Computed values

A (01-13) slab of Fe7Ni2 (#164) was studied in r2SCAN, where its E_surf equals 2.36 J/m^2. Within r2SCAN+rVV10, a (110) slab of Ag2MgGeS4 (#82) is found to have an E_surf of 0.76 J/m^2.